Computed values

| Compound | Symmetry | Case | Functional | Remark | Result | measured |
|---|---|---|---|---|---|---|
| tetragonal BaAu2O2 | I41/amd | - | DFT (PBEsol) | - | orientationally averaged effective hole mass (harmonic average) 0.358 m0; polycrystalline shear modulus in the Voigt-Reuss-Hill approximation 9.43 GPa; Young's modulus (Voigt–Reuss–Hill average) 27.07 GPa; elastic tensor component C11 90.07 GPa; elastic tensor component C12 35.31 GPa; elastic tensor component C13 69.89 GPa | - |
| rock-salt CaO | Fm-3m | -0.8% uniaxial strain along [110] | DFT-LDA | - | static dielectric constant κ 14.7 | unstrained CaO (Fm-3m): static permittivity = 11.6 |
| triclinic ordered GaSe1.75S0.25 | P1 | - | HSE06 hybrid DFT | - | largest normal-mode wavenumber at the simulation cell's Brillouin-zone center 400.6 1/cm | - |
| trigonal ZrNi2P2 | P-3m1 | - | r2SCAN+rVV10 | - | mean atomic volume 14.2 Å³ per atom | - |
| orthorhombic potassium bromide | Cmcm | - | r2SCAN meta-GGA | - | average high-frequency dielectric constant 2.107; long-wavelength refractive index n∞ averaged over polarisation directions 1.452 | KBr (Fm-3m): electronic permittivity = 2.39 (low temperature); KBr (phase not stated): refractive index = 1.56 (average index) |
| monoclinic PbCO2Cl | C2/m | biaxial ε∥ = -2%, (010) plane | r2SCAN meta-GGA | - | mean atomic volume 16.1 Å³ per atom | - |
| Mg3In | P63/mmc | on the lattice of Ti3In | DFT (PBEsol) | - | phonon-limited in-plane resistivity ρab at 300 K 5.895 μΩ cm; 300 K lattice-scattering resistivity along c 6.021 μΩ cm; electron-phonon coupling constant λ 0.282; electronic mean free path at T = 300 K 17.12 nm | - |
| ReRh2 | Cmcm | +1% biaxial strain in the (010) plane | SevenNet-0 (machine-learned potential) | - | strain energy 1.731 meV per atom; mean biaxial stress (tension positive) 2.025 GPa | - |
| hexagonal ordered CaCuP0.5As0.5 | P-6m2 | uniaxial strain ∥ [1-100]: +1.6% | r2SCAN+SOC | - | strain energy 2.410 meV per atom; uniaxial normal stress (compression negative) 2.569 GPa | - |
| tetragonal AgGaSn2 | P4/mmm | - | HISS | - | calculated energy gap 0.00 eV | - |
| hexagonal V4GaC2As | P-6m2 | - | PET-OMAD-S (machine-learned potential) | - | ΔHf -0.60 eV per atom | - |
| tetragonal Cs2ZnF4 | I4/mmm | - | r2SCAN meta-GGA | - | ΔHf -2.85 eV per atom | - |
| orthorhombic Si6C3Sn2Ge | Fmm2 | - | PET-MAD-S 1.6 (machine-learned potential) | - | incompressibility 103 GPa | - |
| cubic Hf2VW | Fm-3m | - | PET-OMat-S (machine-learned potential) | - | incompressibility 133 GPa | - |
| tetragonal MoCo4Rh2Ga | P4/mmm | - | DFT-LDA | doubtful: it includes the strain energy of another functional's geometry | ΔH_mix relative to MoRh6Ga (P4/mmm) and MoCo6Ga (P4/mmm) 33.88 meV per atom | - |
| cubic ordered Mg0.5Cd0.5Ag | Fm-3m | - | DFT (PBEsol) | - | electron-phonon resistivity at 300 K 4.5 μΩ cm | - |
| monoclinic ordered Mg0.25Hg0.25Zn0.5Te0.75Se0.25 | Cm | - | DFT (PBEsol) | - | effective mass of electrons 0.08 m0 | - |
| monoclinic ordered CuGaS0.5Te1.5 | C2 | biaxial ε∥ = +1%, (001) plane | HSE06 hybrid DFT | - | mean atomic volume 25.5 Å³ per atom | - |
| Ni5CuAl4 | P4/mmm | - | HSEsol | - | D(E) averaged from about 0.2 eV below to about 0.2 eV above EF 0.308 states/eV per atom | - |
| rhombohedral KSr2InBr6 | R3 | - | B1WC | - | mean atomic volume 37.8 Å³ per atom | - |
| rhombohedral Li3PS3 | R3m | - | SevenNet-l3i5 (machine-learned potential) | - | ΔHf -0.90 eV per atom | - |
| rhombohedral LiAg3TiSe3S | R3m | - | DFT (PBEsol) | - | ΔHf -0.63 eV per atom | - |
| titanium dioxide-II | - | [001]–[100] shear strain: +1.8% | mBEEF | - | strain energy 1.508 meV per atom; shear stress σs 2.588 GPa | - |
| B1 sodium bromide | - | +2% strain along the [110] axis, no transverse cell relaxation | LDA+SOC | - | calculated lowest direct bandgap 3.585 eV | unstrained NaBr (NaCl structure, Fm-3m): band gap = 7.5 eV (approximate value) |